ωB97M-V//ωB97X-D3(BJ) predicts that gaseous AcOMe (name: methyl acetate) (remark: the ion is at best metastable) has a O 2p share of the extra electron's orbital in the fragmented anion of 87 %, a C 2p share of the extra electron's orbital in the fragmented anion of 9 % and a root-mean-square radius of the extra electron's orbital in the fragmented anion of 1.3 Å. ωB97M-V//ωB97X-D3(BJ) gives gaseous NH2OH (name: hydroxylamine) (remark: the ion is at best metastable) a O 2p share of the extra electron's orbital in the fragmented anion of 85 %, a N 2p share of the extra electron's orbital in the fragmented anion of 12 % and a root-mean-square radius of the extra electron's orbital in the fragmented anion of 1.4 Å. ωB97M-V//ωB97X-D3(BJ) predicts that gaseous C(OH)2 (name: dihydroxocarbon) has a O 2p share of the extra electron's orbital in the fragmented anion of 38 %, a C 2p share of the extra electron's orbital in the fragmented anion of 23 %, a C 2s share of the extra electron's orbital in the fragmented anion of 20 %, a share of the extra electron's orbital in the fragmented anion that lies outside the free atoms' occupied shells of 19 % and a root-mean-square radius of the extra electron's orbital in the fragmented anion of 1.7 Å.